| compound | symmetry | theory | result |
|---|---|---|---|
| SrPt2Sb2 | P4/nmm | r²SCAN | density 10.23 g/cm³; energy above competing phases 2 meV/atom; cohesive energy 4.50 eV/atom; states at Fermi level 0.51 per eV per atom |
| KCd$_4$P$_3$ | R-3m, #166 | a learned potential, harmonic, on a structure that the potential relaxed and DFT didn't | lowest optical phonon at Γ (negative if imaginary) by a learned potential 37 cm⁻¹; highest phonon at Γ without the LO shift by a learned potential 278 cm⁻¹; lowest phonon among the waves that double the cell (negative if imaginary) by a learned potential 8 cm⁻¹; most imaginary phonon (negative, or 0 if there is none) by a learned potential -19 cm⁻¹; top of the phonon spectrum by a learned potential 322 cm⁻¹ |
| RbPbF$_3$ | R3c, #161 | r²SCAN | volume 21 Å³/atom |
| Y$_4$N$_2$S$_3$ | C2/m, #12 | r²SCAN+rVV10 | volume 21 Å³/atom |
| CsI4 | P21/c | r²SCAN+rVV10 | volume 46 Å³/atom |
| Sb$_2$Te$_2$S | R-3m, #166 | rev-vdW-DF2 | calculated band gap 0.0 eV |
| Ca3Ag3Sb2P | P-62m | PBEsol, at 300 K with vibrations | volume at 300 K with vibrations by PBEsol 22.79 Å³ per atom |
| Zr2SnC MAX phase | P63/mmc | r²SCAN | volume 18 Å³/atom |